Simulation summary

Crystal, Space group, Case, measured, Theory, Remark, ΔH_f [eV atom⁻¹]
TaVO5, Pnma, -, -, HSE06, doubtful: it includes the strain energy of another functional's geometry, -2.76
TaTiRu4Rh2Al4, "I4mm, #107", -, -, PBEsol, -, -0.76
Au3ZnSn3, R-3, -, -, HSE06, doubtful: it includes the strain energy of another functional's geometry, -0.04
NbTe2 (niobium ditelluride), "P-6m2, #187", -, -, LDA, doubtful: it includes the strain energy of another functional's geometry, -0.46
PdPtF8, "Imm2, #44", -, -, r²SCAN, -, -1.40
TiV3Pd8, "C2/m, #12", -, -, SevenNet-0 (machine-learned potential), -, -0.38
Co7Ni2Cu, "P3m1, #156", -, -, r2SCAN+rVV10, -, 0.01
Sn2TeS6, P-31m, "sheet, 1 layer", -, PET-OMat-S+D3(BJ) (machine-learned potential), -, -0.30
scheelite calcium tungstate, -, -, "formation enthalpy = -1640.2 kJ/mol (tetragonal, 298 K)", PBEsol, -, -2.70
Ba4HfZrO8, "Cmmm, #65", -, -, SCAN, doubtful: it includes the strain energy of another functional's geometry, -3.50
FrCsKNbO4, "I-4, #82", -, -, HSE06, -, -2.19
Ta3NbW4, Pmmm, -, -, r²SCAN, -, -0.08